First-principles data

We ran DFT-PBEsol on monoclinic Li2SiSe3 [Cc] (remark: doubtful) and found that its directionally averaged hole effective mass (harmonic mean) is 0.636 m₀.
We ran DFT (r2SCAN) on tetragonal KGaTe2 (potassium gallium telluride) [I4/mcm] and found that its directionally averaged hole effective mass (harmonic mean) is 0.603 m₀.